{"compound": "GaN (gallium nitride)", "system": "Co interstitial defect (Co_i), charge +1, spin 1, about C3v symmetry, nucleus: Ga with 4 N at 1.94 to 1.97 Å, 3.98 Å from the atom with the most spin, mean of 3 alike", "method": "HSE06 hybrid DFT", "⁶⁹Ga quadrupolar coupling constant CQ [MHz]": 8.15, "ηQ": 0.15, "local spin population from Voronoi analysis [electrons]": 0.005, "net s-electron spin within the atom's projector augmented-wave sphere [electrons]": 0.001, "PAW-sphere p spin population of the atom [electrons]": 0.003}
{"compound": "InGaZnO4 (IGZO)", "space_group": "P2/m, monoclinic", "system": "native Ga interstitial (Ga_i), Ga and Zn ordered in rows, charge +2, spin 1/2, about Cs symmetry, nucleus: Ga with 5 O at 1.86 to 2.03 Å, 4.85 Å from the atom with the most spin", "method": "PBEsol on HSE06 geometries", "remark": "this charge is never the stable one", "⁶⁹Ga quadrupolar coupling constant CQ [MHz]": -19.1, "local spin population from Voronoi analysis [electrons]": 0.006}
{"compound": "β-gallium(III) oxide", "system": "Mn substituting for Ga (Mn_Ga), charge 0, spin 2, on the Ga site with 6 O at a mean 2.00 Å, about C1 symmetry, nucleus: Ga with 4 O at 1.83 to 1.87 Å, 3.31 Å from the atom with the most spin", "method": "DD-PBE0 on HSE06 geometries", "⁶⁹Ga quadrupolar coupling constant CQ [MHz]": 15.8, "local spin population from Voronoi analysis [electrons]": 0.004}